Calculated properties

C7H9N3O2 (P-1) by r²SCAN+rVV10 => electron density-of-states effective mass 3.5 mₑ, CB effective density of states at room temperature 1.6e+20 cm^-3, CB1–CB2 separation 0.46 eV, hole effective mass m$_{h}$* 8.5 mₑ, hole DOS effective mass 14 mₑ, effective density of states for holes at room temperature 1.3e+21 cm^-3
CsKPb$_{2}$As$_{2}$ (P3m1, No. 156) by r²SCAN+rVV10 => electron density-of-states effective mass 0.34 mₑ, CB effective density of states at room temperature 4.9e+18 cm^-3, CB1–CB2 separation 0.21 eV, hole effective mass m$_{h}$* 0.45 mₑ, hole DOS effective mass 1.4 mₑ, effective density of states for holes at room temperature 4.4e+19 cm^-3
monoclinic La$_{2}$CoMnO$_{6}$ by r²SCAN+U => electron density-of-states effective mass 1.3 mₑ, CB effective density of states at room temperature 3.7e+19 cm^-3, CB1–CB2 separation within the CBM spin channel 0.00 eV, energy separation to the opposite-spin conduction band minimum 0.86 eV, hole effective mass m$_{h}$* 1.1 mₑ, hole DOS effective mass 1.6 mₑ
CoSnO$_{3}$ (R3c, No. 161) by r²SCAN+U => electron density-of-states effective mass 0.29 mₑ, CB effective density of states at room temperature 3.8e+18 cm^-3, CB1–CB2 separation within the CBM spin channel 1.83 eV, hole effective mass m$_{h}$* 4.7 mₑ, hole DOS effective mass 7.1 mₑ, effective density of states for holes at room temperature 4.7e+20 cm^-3
MnV$_{5}$(PO$_{4}$)$_{6}$ (P1, No. 1) by r²SCAN+U => electron density-of-states effective mass 12 mₑ, CB effective density of states at room temperature 1e+21 cm^-3, CB1–CB2 separation within the CBM spin channel 0.42 eV, energy separation to the opposite-spin conduction band minimum 1.31 eV, hole effective mass m$_{h}$* 30 mₑ, hole DOS effective mass 13 mₑ
Tl$_{2}$PbI$_{2}$Cl$_{2}$ (I4/mmm, No. 139) by r²SCAN+rVV10 => electron density-of-states effective mass 2.6 mₑ, CB effective density of states at room temperature 1.1e+20 cm^-3, CB1–CB2 separation 0.00 eV, hole effective mass m$_{h}$* 0.36 mₑ, hole DOS effective mass 0.70 mₑ, effective density of states for holes at room temperature 1.5e+19 cm^-3
Cs$_{4}$CeAc$_{3}$S$_{8}$ (R-3m, No. 166) by r²SCAN+rVV10 => electron density-of-states effective mass 1.4 mₑ, CB effective density of states at room temperature 4.2e+19 cm^-3, CB1–CB2 separation within the CBM spin channel 0.00 eV, energy separation to the opposite-spin conduction band minimum 0.04 eV, hole DOS effective mass 15 mₑ, effective density of states for holes at room temperature 1.5e+21 cm^-3
CuRuF$_{7}$ (Imma, No. 74) by r2SCAN => electron density-of-states effective mass 11 mₑ, CB effective density of states at room temperature 9.8e+20 cm^-3, CB1–CB2 separation within the CBM spin channel 0.20 eV, hole effective mass m$_{h}$* 4.9 mₑ, hole DOS effective mass 12 mₑ, effective density of states for holes at room temperature 1.1e+21 cm^-3
ordered Mg$_{0.5}$Cd$_{0.5}$Te (Pmn2$_{1}$, No. 31) by r²SCAN+rVV10 => electron density-of-states effective mass 0.17 mₑ, CB effective density of states at room temperature 1.7e+18 cm^-3, CB1–CB2 separation 0.41 eV, hole effective mass m$_{h}$* 0.79 mₑ, hole DOS effective mass 0.98 mₑ, effective density of states for holes at room temperature 2.4e+19 cm^-3
WMo$_{3}$Se$_{2}$S$_{6}$ (P3m1, No. 156) by r²SCAN+rVV10 => electron density-of-states effective mass 2.0 mₑ, CB effective density of states at room temperature 7e+19 cm^-3, CB1–CB2 separation 0.00 eV, hole effective mass m$_{h}$* 0.97 mₑ, hole DOS effective mass 0.85 mₑ, effective density of states for holes at room temperature 2e+19 cm^-3
Ba$_{5}$AlIr$_{2}$O$_{11}$ (Pnma, No. 62) by r2SCAN => electron density-of-states effective mass 10 mₑ, CB effective density of states at room temperature 8.3e+20 cm^-3, CB1–CB2 separation within the CBM spin channel 0.00 eV, hole effective mass m$_{h}$* 4.0 mₑ, hole DOS effective mass 3.6 mₑ, effective density of states for holes at room temperature 1.7e+20 cm^-3
Rb$_{2}$Cu$_{3}$PdF$_{12}$ (R-3m, No. 166) by r2SCAN => electron density-of-states effective mass 7.9 mₑ, CB effective density of states at room temperature 5.6e+20 cm^-3, CB1–CB2 separation within the CBM spin channel 0.01 eV, hole effective mass m$_{h}$* 14 mₑ, hole DOS effective mass 16 mₑ, effective density of states for holes at room temperature 1.6e+21 cm^-3